Calculations on a surface Hf atom (bonded to 6 O, and to I of the adsorbate; 1.5 Å below the adsorbate-free surface's top heavy atom) beside reacted HI (split into I (on Hf) and H (on O)) on hydroxylated (-111) surface of monoclinic HfO2 with 2.3 terminal and 2.3 bridging OH groups per nm² (0.76 nm⁻² coverage) with PBEsol ΔSCF on r2SCAN+rVV10 geometries (remark: its lab check passed, but had no case like this; other products may be lower; less sure for a transition metal in a compound) yield a Hf 4f7/2 core-level shift with respect to the substrate line of 0.02 eV.